{"formula": "N-Nb2O5", "case": "biaxial ε∥ = -3.6%, (001) plane", "xc": "HSE06", "longest center-to-vertex distance in the O coordination polyhedron [angstrom]": 1.966, "(001) out-of-plane strain [%]": 1.468}